First-principles data

Sr$_3$SiO$_5$ (I4/mcm) | r²SCAN | net spin moment: 0.00 μB per atom
Ti$_2$Mn intermetallic (I4/mmm) | r²SCAN | net spin moment: 0.38 μB per atom
Li$_5$Fe$_5$Ti$_2$O$_{12}$ (lithium iron titanium oxide) (P1) | r²SCAN | net spin moment: 0.12 μB per atom
CsPt$_2$S$_3$ (cesium platinum sulfide) (R-3m) | r²SCAN+rVV10 | net spin moment: 0.00 μB per atom
Rb2AgVS4 (Fddd) | r²SCAN+rVV10 | net spin moment: 0.00 μB per atom
HfBe$_5$ intermetallic (P6/mmm) | r²SCAN | net spin moment: 0.00 μB per atom
rock salt RbI | r²SCAN | net spin moment: 0.00 μB per atom
RbNa2YI6 (R3) | r²SCAN+rVV10 | net spin moment: 0.00 μB per atom
Er$_3$GaS$_6$ (erbium gallium sulfide) (Cmc2$_1$) | HSE (remark: 4f moments left out) | net spin moment: 0.00 μB per atom
HfTiZnN (Cmcm) | r²SCAN | net spin moment: 0.00 μB per atom
ZrSn$_2$O$_6$ (zirconium tin oxide) (P-31m) | r²SCAN | net spin moment: 0.00 μB per atom
ordered Sn$_{0.25}$Ge$_{0.5}$Si$_{0.25}$ (I-42d) | r²SCAN | net spin moment: 0.00 μB per atom